{"compound": "Mo on Si's site in a stack of amorphous SiO2 between Mo(110) electrodes with 1.8 more O per nm²", "system": "9.1 Å from the electrode's outer plane at interface 1, in the amorphous SiO2, at a site bonded to 4 O, 8.9×10¹³ per cm²", "method": "HSE06", "remark": "one site in one model", "charge state at the electrode's Fermi level [e]": 0.00, "number of Bader electrons that the electrode gains from the defect": -0.03, "length of the Mo atom's shortest bond, to O [Å]": 1.86, "Bader charge of the Mo atom [e]": 2.36}
{"compound": "oxygen vacancy in TaN(001)/a-HfO2/TaN(001) stack (+4.8 O/nm²)", "system": "7.9 Å from the electrode's outer plane at interface 1, in the amorphous HfO2, at a site bonded to 4 Hf, 8.0×10¹³ per cm²", "method": "LAK", "remark": "one site in one model; only metastable here", "charge state at the electrode's Fermi level [e]": 0.00, "number of Bader electrons that the electrode gains from the defect": -0.01}
{"compound": "interstitial O in a stack of amorphous Al2O3 sandwiched between W(110) electrodes, with an excess of 6.2 O per nm²", "system": "8.6 Å from the electrode's outer plane at interface 1, in the amorphous Al2O3, 8.8×10¹³ per cm²", "method": "LAK", "remark": "one site in one model", "charge state at the electrode's Fermi level [e]": -2}
{"compound": "Cl on O's site in a stack of amorphous Al2O3 between Mo(110) electrodes", "system": "9.0 Å from the electrode's outer plane at interface 2, in the amorphous Al2O3, at a site bonded to 3 Al, 8.9×10¹³ per cm²", "method": "HSE06", "remark": "one site in one model; the defect moves or rebonds away from this site", "charge state at the electrode's Fermi level [e]": 1, "number of Bader electrons that the electrode gains from the defect": 0.29, "length of the Cl atom's shortest bond, to Al [Å]": 2.23, "Bader charge of the Cl atom [e]": -0.83}
{"compound": "an O vacancy in a stack of monoclinic HfO2(010) between TiN(001) electrodes", "system": "9.4 Å from the electrode's outer plane at interface 2, in the monoclinic HfO2, at a site bonded to 4 Hf, 9.4×10¹³ per cm²", "method": "r2SCAN", "remark": "one site in one model", "charge state at the electrode's Fermi level [e]": 0.00, "number of Bader electrons that the electrode gains from the defect": 0.00, "shortest distance across the vacancy, Hf-Hf [Å]": 3.41}
{"compound": "ruthenium-electrode stack, Ru(0001)/a-HfO2/Ru(0001), with one oxygen vacancy", "system": "5.5 Å from the electrode's outer plane at interface 1, in the amorphous HfO2, at a site bonded to 3 Hf, 10.5×10¹³ per cm²", "method": "r2SCAN", "remark": "one site in one model; the defect moves or rebonds away from this site; includes another atom's leaving its site", "charge state at the electrode's Fermi level [e]": 2, "number of Bader electrons that the electrode gains from the defect": 0.78, "shortest distance across the vacancy, Hf-Hf [Å]": 3.63}
{"compound": "O vacancy in a stack of amorphous HfO2 and amorphous SiO2 between TiN(001) electrodes with 1.7 more O per nm²", "system": "9.1 Å from the electrode's outer plane at interface 1 (with the amorphous HfO2) and 3.2 Å from the boundary between the oxides, in the amorphous HfO2, at a site bonded to 4 Hf, 8.6×10¹³ per cm²", "method": "r2SCAN", "remark": "one site in one model", "charge state at the electrode's Fermi level [e]": 0.00, "number of Bader electrons that the electrode gains from the defect": 0.02, "shortest distance across the vacancy, Hf-Hf [Å]": 3.07}
{"compound": "V_O defect in the Ti3AlC(001)–m-HfO2(001)–Ti3AlC(001) sandwich", "system": "7.4 Å from the electrode's outer plane at interface 1, in the monoclinic HfO2, at a site bonded to 3 Hf, 7.5×10¹³ per cm²", "method": "LAK", "remark": "one site in one model", "charge state at the electrode's Fermi level [e]": 0.00, "number of Bader electrons that the electrode gains from the defect": 0.01}
{"compound": "interstitial O in a stack of orthorhombic Hf0.5Zr0.5O2 between W(001) electrodes with 6.0 more O per nm²", "system": "7.1 Å from the electrode's outer plane at interface 1, in the orthorhombic Hf0.5Zr0.5O2, 7.5×10¹³ per cm²", "method": "r2SCAN", "remark": "one site in one model; the defect moves or rebonds away from this site", "charge state at the electrode's Fermi level [e]": -2, "number of Bader electrons that the electrode gains from the defect": -1.03, "Bader charge of the O atom [e]": -1.35, "length of the O atom's shortest bond, to Zr [Å]": 2.03}
{"compound": "hydrogen interstitial in an platinum(111)/amorphous HfO2/platinum(111) stack", "system": "8.9 Å from the electrode's outer plane at interface 1, in the amorphous HfO2, 9.9×10¹³ per cm²", "method": "HSE06", "remark": "one site in one model; the charge is unsure; run without spin", "charge state at the electrode's Fermi level [e]": 1}
{"compound": "substitutional aluminum on the hafnium site in a monoclinic HfO2(010) capacitor with two Mo(110) electrodes and 5.6 extra oxygen atoms per square nanometer", "system": "8.0 Å from the electrode's outer plane at interface 1, in the monoclinic HfO2, at a site bonded to 7 O, 9.4×10¹³ per cm²", "method": "r2SCAN", "remark": "one site in one model", "charge state at the electrode's Fermi level [e]": -1, "number of Bader electrons that the electrode gains from the defect": -0.36, "Bader charge of the Al atom [e]": 2.60, "length of the Al atom's shortest bond, to O [Å]": 1.85}
{"compound": "interstitial H in a TiN(001)/m-ZrO2(010)/TiN(001) stack with an excess of 5.5 O per nm²", "system": "7.6 Å from the electrode's outer plane at interface 1, in the monoclinic ZrO2, 9.2×10¹³ per cm²", "method": "r2SCAN", "remark": "one site in one model", "charge state at the electrode's Fermi level [e]": 1, "number of Bader electrons that the electrode gains from the defect": 0.37, "Bader charge of the H atom [e]": 0.59, "length of the H atom's shortest bond, to O [Å]": 0.970}
{"compound": "vacancy on an O site in an W(110)/a-SiO2/W(110) stack enriched by 1.8 O atoms per square nanometre", "system": "6.0 Å from the electrode's outer plane at interface 2, in the amorphous SiO2, at a site bonded to 2 Si, 8.8×10¹³ per cm²", "method": "HSE06", "remark": "one site in one model", "charge state at the electrode's Fermi level [e]": 0.00, "number of Bader electrons that the electrode gains from the defect": 0.05, "shortest distance across the vacancy, Si-Si [Å]": 2.44}